crystal & space group & method & remark & result \\
\hline
tetragonal Br2PoTl4 & I-42d & r²SCAN+rVV10 & - & average volume per atom 34.3 Å³ per atom \\
CaFeP & P4/nmm & r²SCAN+rVV10 & - & imaginary part of the interband dielectric function at 0.5 eV 12; imaginary part of the interband dielectric function at 0.75 eV 8.6; imaginary part of the interband dielectric function at 1 eV 8.4; imaginary part of the interband dielectric function at 1.25 eV 12; imaginary part of the interband dielectric function at 1.5 eV 14; imaginary part of the interband dielectric function at 2 eV 15 \\
monoclinic AgZr2 & C2/m & DFT (r2SCAN) & - & width of the energy range where the principal components of Re ε differ in sign 0.00 eV; mean interband ε″ (800–2500 nm) 41 \\
monoclinic CH7N3O4S & P21/c & r²SCAN+rVV10 & - & 2p orbital population per C atom (occupied states) 1.8; barycentre of the filled part of the C 2p band referenced to the valence band edge Ev -5.84 eV; 1s orbital population per H atom (occupied states) 0.5; barycentre of the filled part of the H 1s band referenced to the valence band edge Ev -7.31 eV; 2p orbital population per O atom (occupied states) 4.9; barycentre of the filled part of the O 2p band referenced to the valence band edge Ev -2.99 eV \\
monoclinic CaCuGa & C2/m & DFT (r2SCAN) & - & DOS at EF 0.43 per eV per atom \\
monoclinic Cl6Cs2Cu2Hg & C2/m & r²SCAN+rVV10 & - & average volume per atom 27.6 Å³ per atom \\
FePt2 & Cmcm & DFT (r2SCAN) & - & Drude plasma energy ħΩ_p 5.57 eV; √⟨v_F²⟩ 5.72 ×10⁵ m/s; ρ·λ 10.8 ×10⁻¹⁶ Ω m²; minimum unscreened plasma frequency 4.46 eV; largest principal plasma frequency 6.82 eV; product of bulk resistivity and mean free path (ρ0λ) along the optimal axis 6.60 ×10⁻¹⁶ Ω m² \\
BeMnSe2 & I-42d & DFT (r2SCAN) & - & energy separation to the next valence band of the same spin 0.00 eV \\
PdAu2F8 & P21/c & DFT (r2SCAN) & - & calculated logarithmic volume derivative of the minimum direct bandgap 0.81 eV; d ln μ/d ln V of the magnetic moment μ -0.04; bulk modulus B 23.6 GPa \\
tetragonal RuSc5Zn4 & P4/mmm & DFT (r2SCAN) & - & imaginary part of the interband dielectric function at 3 eV 12; imaginary part of the interband dielectric function at 5 eV 8.7 \\
monoclinic Ho2K3Se6Y & C2/m & r²SCAN+rVV10 & - & NN Ho–Se separation 2.86 Å; NN Y–Se separation 2.87 Å; NN K–Se separation 3.26 Å \\
tetragonal Al4GaV4 & I4/mmm & DFT (r2SCAN) & - & E_f -0.24 eV/atom \\
hexagonal MgNi3Sn2 & P6/mmm & DFT (r2SCAN) & - & R(450 nm) 41 %; R(550 nm) 49 %; R(633 nm) 53 %; R(650 nm) 54 % \\
monoclinic Pd8TaTi2 & C2/m & DFT (r2SCAN) & - & main component Vzz of the EFG tensor at Ti -0.28 ×10²¹ V/m²; asymmetry parameter of the electric field gradient at Ti 0.77; absolute value of eQV_zz/h at the titanium nucleus 1.69 MHz; highest NQR transition frequency for Ti 0.340 MHz; main component Vzz of the EFG tensor at Ta -7.29 ×10²¹ V/m²; asymmetry parameter of the electric field gradient at Ta 0.84 \\
Ti2Co3Ni & R-3m & DFT (r2SCAN) & - & partial DOS of Ti 3d states at EF per eV and Ti atom 1.00; partial DOS of Co 3d states at EF per eV and Co atom 0.67; partial DOS of Ni 3d states at EF per eV and Ni atom 0.41 \\
trigonal ordered Hf0.75Zr0.25V2 & P3m1 & DFT (r2SCAN) & elastically unstable & C11 123 GPa; C12 140 GPa; C13 91.2 GPa; C33 142 GPa; C44 9.1 GPa; C14 -1.3 GPa \\